When Ag₅YS₄ [No. 71] is calculated with r2SCAN, the average volume per atom is 21 A^3/atom.